DFT results

We ran PET-OMat-S+D3(BJ) (machine-learned potential) on vacancy-ordered double perovskite K<sub>2</sub>SnBr<sub>6</sub> (Fm-3m) and found that its v<sub>L</sub> (polycrystal) is 2.556 km/s, its speed of sound (shear waves, polycrystal) is 1.375 km/s and its θ<sub>D</sub> from the mean sound velocity is 142.8 K.